Computed values

Calculations on V2Co3Ga3 (space group Immm) with DFT-r2SCAN yield a maximum ρλ over the transport axes of 143 ×10⁻¹⁶ Ω m².
Calculations on RhAuAl2 (space group P4/mmm) with DFT-r2SCAN yield a maximum ρλ over the transport axes of 11.7 ×10⁻¹⁶ Ω m².
Calculations on Fe2CoB2 (space group Immm) with DFT-r2SCAN yield a maximum ρλ over the transport axes of 10.4 ×10⁻¹⁶ Ω m² and a degree of spin polarization of the current of 27 %.
With r2SCAN+rVV10, we obtain for RhPt2S6 (space group C2/m, No. 12) a maximum ρλ over the transport axes of 102 ×10⁻¹⁶ Ω m².
With DFT-r2SCAN, we obtain for AuMoZr6 (space group I4/mmm, No. 139) a maximum ρλ over the transport axes of 17.9 ×10⁻¹⁶ Ω m².
With DFT-r2SCAN, we obtain for Au6Sr2Ge3 (space group P-62m, No. 189) a maximum ρλ over the transport axes of 27.1 ×10⁻¹⁶ Ω m².
Calculations on AlAg3Sr3 (space group C2/m, No. 12) with DFT-r2SCAN yield a maximum ρλ over the transport axes of 44.9 ×10⁻¹⁶ Ω m².
Calculations on Al3MgCa4 (space group Pbcm, No. 57) with DFT-r2SCAN yield a maximum ρλ over the transport axes of 183 ×10⁻¹⁶ Ω m².